{"compound": "(010) potassium fluorozirconate surface", "space_group": "C2/c", "system": "11.4 Å film", "method": "HISS", "ionization energy [eV]": 9.5}
{"compound": "LiScSi2O6", "space_group": "C2/c", "method": "DFT-HSE06", "calculated largest E_g near the Fermi energy [eV]": 7.107, "calculated highest occupied to lowest unoccupied eigenvalue gap [eV]": 7.107}
{"compound": "MgIrP", "space_group": "P-62m", "method": "DFT-r2SCAN", "lattice parameter along the a axis [Å]": 6.363, "lattice parameter c [Å]": 3.741}
{"compound": "Sc4Pt2AgZn", "space_group": "R-3m", "system": "(11-20) surface, 11.6 Å film", "method": "optPBE-vdW", "density of states within about 0.2 eV of the Fermi energy [states/eV per atom]": 0.765}
{"compound": "(10-10) Mg3RhPt2In3 surface", "space_group": "P-62m", "system": "6.7 Å film", "method": "DFT-HSE06", "remark": "doubtful: it includes the strain energy of another functional's geometry", "surface energy σ [J/m^2]": 1.2}
{"compound": "LaPtAs", "space_group": "P6_3/mmc", "method": "DFT-HSE06", "density of states within about 0.4 eV of the Fermi energy [states/eV per atom]": 0.231}
{"compound": "IrCoNi4Al6", "space_group": "Fmm2", "system": "Ga_Al (next to 6 Al, 2 Co, 2 Ir and 4 Ni), 1 in 12", "method": "DFT-PBEsol", "remark": "doubtful: it relaxed to a cell whose proportions differ from the given one's by over 8%", "density of states within about 0.4 eV of the Fermi energy [states/eV per atom]": 0.492}
{"compound": "Pb2SnS3", "system": "slab model of the (100) surface, about 8 Å thick ({110} on the underlying cubic axes)", "method": "HISS+SOC", "calculated lowest direct bandgap [eV]": 1.436}
{"compound": "BaSrCaRuO6", "space_group": "F-43m", "method": "DFT-r2SCAN", "remark": "not the ground state", "heat of formation [eV atom⁻¹]": -2.4}
{"compound": "CaAu2", "space_group": "Imma", "system": "neutral N interstitial, 24-atom cell", "method": "OFR2", "density of states within about 0.4 eV of the Fermi energy [states/eV per atom]": 0.294}
{"compound": "Ag2HgSiS3Te", "space_group": "Cm", "method": "DFT-HSE06", "volume per atom [Å^3/atom]": 25}
{"compound": "nickel disilicide", "space_group": "Fm-3m", "system": "Be_Ni, 1 in 8", "method": "DFT-r2SCAN", "density of states within about 0.4 eV of the Fermi energy [states/eV per atom]": 0.269}
{"compound": "(100) calcium hafnium sulfide surface", "space_group": "Pnma", "system": "13.9 Å film", "method": "HSEsol", "calculated band gap E_g [eV]": 2.7}
{"compound": "(001) Y2NiN2 surface", "space_group": "I4/mmm", "system": "11.9 Å film", "method": "DFT-r2SCAN", "surface energy σ [J/m^2]": 1.6}
{"compound": "Nb2Mo2S3Se5", "space_group": "Cm", "system": "sheet, 1 layer", "method": "r²SCAN+D3(BJ)", "average nearest-neighbor distance [Å]": 2.484, "separation of the outermost nuclei along the surface normal [Å]": 3.465, "lattice parameter along the a axis [Å]": 3.336, "unit cell dimension b [Å]": 11.55}
{"compound": "(001) Zr6Ru5Pd surface", "space_group": "Immm", "system": "13.8 Å film", "method": "DFT-PBEsol", "work function φ [eV]": 4.2}
{"compound": "Ta2Ru", "space_group": "P-3m1", "system": "Pt substituting for Ru, 1 in 12", "method": "DFT-HSE06", "density of states within about 0.4 eV of the Fermi energy [states/eV per atom]": 0.341}
{"compound": "Zr5N2", "space_group": "P-1", "method": "DFT-PBEsol", "density of states within about 0.4 eV of the Fermi energy [states/eV per atom]": 0.710}
{"compound": "VIr2Al8", "space_group": "Immm", "system": "Ge_Al (next to 7 Al, 3 Ir and 1 V), 1 in 32", "method": "DFT-r2SCAN", "density of states within about 0.4 eV of the Fermi energy [states/eV per atom]": 0.173}
{"compound": "(11-20) Cs4BeP2 surface", "space_group": "R-3m", "system": "14.9 Å film", "method": "DFT-r2SCAN", "conduction band minimum below the vacuum level [eV]": 1.3}
{"compound": "indium bismuthide", "space_group": "P4/nmm", "method": "HSE12+SOC", "calculated band gap E_g [eV]": 0.0}
{"compound": "(10-10) Zr6SiSb2 surface", "space_group": "P-62m", "system": "6.5 Å film", "method": "r²SCAN+SOC", "remark": "doubtful: it includes the strain energy of another functional's geometry", "surface energy σ [J/m^2]": 1.5}
{"compound": "SrCaGaSi", "space_group": "Amm2", "system": "neutral Si-on-Ga antisite, 28-atom cell, from the pure elements", "method": "DFT-r2SCAN", "defect formation energy [eV]": -0.1}
{"compound": "LaYRh4Si4", "space_group": "P4/mmm", "system": "neutral Rh-on-La antisite, 40-atom cell, from the pure elements", "method": "PET-OMat-S (machine-learned potential)", "defect formation energy [eV]": 2.7}